{"compound": "ScCuSi2", "space_group": "Cmcm, orthorhombic", "method": "r2SCAN meta-GGA", "N(E_F) [per eV per atom]": 0.18}
{"compound": "SrNi2Sn2", "space_group": "Fddd, orthorhombic", "method": "r2SCAN meta-GGA", "N(E_F) [per eV per atom]": 0.60}
{"compound": "SrPd4Si12", "space_group": "Im-3, cubic", "method": "r2SCAN meta-GGA", "N(E_F) [per eV per atom]": 0.47}
{"compound": "BaSrCuS3", "space_group": "Cmcm, orthorhombic", "method": "r²SCAN+rVV10", "N(E_F) [per eV per atom]": 0.62}
{"compound": "L12 Pd3Cu", "method": "r2SCAN meta-GGA", "N(E_F) [per eV per atom]": 1.08}
{"compound": "Ba2ZnGa2", "space_group": "C2/m, monoclinic", "method": "r2SCAN meta-GGA", "N(E_F) [per eV per atom]": 0.69}
{"compound": "Ni5Cu2Zn2", "space_group": "P-1, triclinic", "method": "r2SCAN meta-GGA", "N(E_F) [per eV per atom]": 0.87}
{"compound": "Cu6Au5In", "space_group": "Cmmm, orthorhombic", "method": "r2SCAN meta-GGA", "N(E_F) [per eV per atom]": 0.29}